Computed values

RhHfP (F-43m)
functional: DFT (LDA)
remark: doubtful
static dielectric constant: 20.6